Formula, Symmetry, Case, Method, Remark, Result
As4In2MgSn, I-42m, under biaxial strain of +1% in the (001) plane, DFT (LDA), -, V/N 27.4 Å³ per atom
Ag5AuTi2, Cmmm, -, SevenNet-l3i5 (machine-learned potential), -, Hill shear modulus 34.55 GPa; VRH Young's modulus 94.25 GPa; highest zone-center phonon frequency of the computed cell 193.8 cm⁻¹; ν_H 0.364; longitudinal acoustic velocity (polycrystalline average) 4.057 km/s; shear sound speed (polycrystalline) 1.877 km/s
ordered Ga0.75Al0.25N, R3m, -, DFT-HSE06, without LO-TO splitting, highest-frequency Γ mode without LO–TO splitting 795 cm⁻¹
HfVBr6, P-31m, -, PBEsol+SOC, -, net magnetization 0.00 Bohr magnetons per atom
distrontium germanide (Sr2Ge), Fm-3m, -, DFT-PBEsol, doubtful: the gap is so narrow that the bands may be inverted, CBM effective mass 0.52 m_e
AuSrZn, Imma, -, optB86b-vdW, -, formation enthalpy -0.47 eV/atom
ScGa2Cu3O6, C2/m, -, DFT-HSE06, -, theoretical band gap 2.86 eV
L12 AgPt3, -, uniaxial strain ε = +1.6% along [001], DFT (LDA), without LO-TO splitting, highest-frequency Γ mode without LO–TO splitting 217 cm⁻¹